Computed values

LDA run on TiRu2Ga (Fm-3m, #225), cell parameters taken from TiCo2Ga finished: electronic DOS in a window of about ±0.2 eV centered on the Fermi energy = 0.798 states/eV per atom, average v_F = 3.712 10⁵ m/s
rev-vdW-DF2 run on AlBiTe (Cmc2_1, #36) finished: electronic DOS in a window of about ±0.2 eV centered on the Fermi energy = 0.220 states/eV per atom
TM run on Ti3Ru2Al (P4/mmm, #123), cell parameters taken from Ti3Cu2Al finished: electronic DOS in a window of about ±0.2 eV centered on the Fermi energy = 0.836 states/eV per atom
AM05 run on PdNi2Sn (P4/mmm) finished: electronic DOS in a window of about ±0.2 eV centered on the Fermi energy = 0.614 states/eV per atom, average v_F = 1.630 10⁵ m/s
PBEsol run on Ga (R-3m) finished: electronic DOS in a window of about ±0.2 eV centered on the Fermi energy = 0.423 states/eV per atom, elastic stiffness c11 = 61.54 GPa, elastic stiffness c12 = 60.54 GPa, elastic stiffness c13 = 53.54 GPa, elastic stiffness c33 = 73.11 GPa, elastic stiffness c44 = -0.18 GPa
MS1 run on Sr2CuPd3P4 (P-4m2, #115), +3% equibiaxial strain in (001) (remark: doubtful) finished: electronic DOS in a window of about ±0.2 eV centered on the Fermi energy = 0.408 states/eV per atom
LDA run on Sn2SeTe (P2_1/m, #11), cell parameters taken from Ge2SeTe finished: electronic DOS in a window of about ±0.2 eV centered on the Fermi energy = 0.174 states/eV per atom
r²SCAN+SOC run on Y2W (I4/mmm, #139), 4 GPa finished: electronic DOS in a window of about ±0.2 eV centered on the Fermi energy = 1.253 states/eV per atom, average v_F = 3.382 10⁵ m/s
r2SCAN run on BeSn2ZnTe4 (C2/m) finished: electronic DOS in a window of about ±0.2 eV centered on the Fermi energy = 0.255 states/eV per atom
mBEEF run on MnFe2PtNi4 (P4/mmm, #123) finished: electronic DOS in a window of about ±0.2 eV centered on the Fermi energy = 0.719 states/eV per atom, electron spin polarization in an energy window around E_F = -53.08 %, maximum site-projected spin moment = 3.494 μ_B
rSCAN run on TlGeP (P3m1, #156) finished: electronic DOS in a window of about ±0.2 eV centered on the Fermi energy = 0.029 states/eV per atom
optB88-vdW run on HfCuGa2 (Cmcm, #63), 8 GPa finished: electronic DOS in a window of about ±0.2 eV centered on the Fermi energy = 0.438 states/eV per atom
LDA run on hexagonal MnNiSi, 6 GPa finished: electronic DOS in a window of about ±0.2 eV centered on the Fermi energy = 0.815 states/eV per atom, electron spin polarization in an energy window around E_F = -33.52 %, maximum site-projected spin moment = 1.617 μ_B, MCA energy (positive for easy-axis anisotropy) = 0.034 meV atom⁻¹, uniaxial magnetocrystalline anisotropy constant K_u (positive for easy axis) = 0.517 MJ/m³, m_L (most magnetic element) = 0.022 μ_B
LDA run on NbMoCo3Al3 (Pmm2, #25) finished: electronic DOS in a window of about ±0.2 eV centered on the Fermi energy = 1.054 states/eV per atom, electron spin polarization in an energy window around E_F = -25.37 %, maximum site-projected spin moment = 1.100 μ_B
PBEsol run on Ta2Nb2SiC2 (R3m, #160) finished: electronic DOS in a window of about ±0.2 eV centered on the Fermi energy = 0.607 states/eV per atom
r²SCAN-L run on Lu3CP (Cmcm), on the lattice of Sc3CP finished: electronic DOS in a window of about ±0.2 eV centered on the Fermi energy = 0.647 states/eV per atom
optB86b-vdW+SOC run on NpCo2Si2 (I4/mmm, #139) (remark: not the ground state) finished: electronic DOS in a window of about ±0.2 eV centered on the Fermi energy = 1.504 states/eV per atom, maximum site-projected spin moment = 2.837 μ_B, maximum absolute local orbital moment = 2.845 μ_B
HISS run on Au5Zn3 (P4/mmm, #123) finished: electronic DOS in a window of about ±0.2 eV centered on the Fermi energy = 0.180 states/eV per atom
PBEsol run on Fe6CN2 (P-31m, #162), 15 GPa finished: electronic DOS in a window of about ±0.2 eV centered on the Fermi energy = 1.081 states/eV per atom, electron spin polarization in an energy window around E_F = -41.25 %, maximum site-projected spin moment = 1.226 μ_B, MCA energy (positive for easy-axis anisotropy) = -0.040 meV atom⁻¹, uniaxial magnetocrystalline anisotropy constant K_u (positive for easy axis) = -0.749 MJ/m³, m_L (most magnetic element) = 0.012 μ_B
SCAN run on ε-TaN (P-62m, #189), sheared by +1.2% between the [1-100] and [11-20] axes finished: electronic DOS in a window of about ±0.2 eV centered on the Fermi energy = 0.091 states/eV per atom
PBEsol+SOC run on V2CoMg (F-43m, #216) finished: electronic DOS in a window of about ±0.2 eV centered on the Fermi energy = 0.517 states/eV per atom, maximum site-projected spin moment = 1.922 μ_B, maximum absolute local orbital moment = 0.023 μ_B
r2SCAN run on YTe (P-6m2, #187) finished: electronic DOS in a window of about ±0.2 eV centered on the Fermi energy = 1.325 states/eV per atom, average v_F = 2.748 10⁵ m/s
mBEEF run on ZrWTi3C5 (R3m, #160) finished: electronic DOS in a window of about ±0.2 eV centered on the Fermi energy = 0.221 states/eV per atom
PBEsol run on Pd3Pt2Fe3 (R-3m, #166), cell parameters taken from Co3Pt2Fe3 finished: electronic DOS in a window of about ±0.2 eV centered on the Fermi energy = 0.842 states/eV per atom, electron spin polarization in an energy window around E_F = -18.46 %, maximum site-projected spin moment = 2.812 μ_B